Calculated properties

| formula | symmetry | system | theory | remark | surface energy γ [J m⁻²] | lab value |
|---|---|---|---|---|---|---|
| ZnMnGeO4 | Pnma | (100) surface | r2SCAN+U+rVV10 | - | 1.08 | - |
| Sc₄O₅ (100) | I4/m | - | r2SCAN | - | 1.35 | - |
| Al₃CrO₆ (0001) | R32 | - | r2SCAN+U | - | 1.73 | - |
| AlPO₄ (aluminum phosphate) | Pnma | (021) facet | r2SCAN | - | 0.84 | - |
| Ta₅Re₂Os₈Al₅ (101) | I4/mmm | - | r2SCAN | - | 3.28 | - |
| Ca₄Y₂Mn₃Al₉ (11-1) | C2/m | - | r2SCAN | - | 1.15 | - |
| hcp cobalt (0001) | - | - | r2SCAN | - | 2.18 | Co (β (HCP), P63/mmc): mean surface energy = 2.1 J/m² |
| CaBe(CO₃)₂ (110) | C222₁ | - | r2SCAN | - | 0.71 | - |
| Hf₂TaFe₈Al (101) | P-4m2 | - | r2SCAN | - | 2.57 | - |
| Rb3LaF6 | P21/c | (10-1) surface | r2SCAN | - | 0.30 | - |
| Mg₂VRh₅B₂ (100) | P4/mbm | - | r2SCAN | - | 2.15 | - |
| BiSbCl8 | P2 | (120) surface | r2SCAN+rVV10 | - | 0.12 | - |
| Ta₂Mn₃Co (01-15) | R-3m | - | r2SCAN | - | 2.76 | - |
| Li₂Al₃AsS₄ (001) | I-4m2 | - | r2SCAN | - | 0.55 | - |
| BaWSe₄ (211) | Pnma | - | r2SCAN+rVV10 | perhaps lowered by a distortion | 0.26 | - |
| RaBaCaIrO₆ (210) | F-43m | - | r2SCAN | - | 1.21 | - |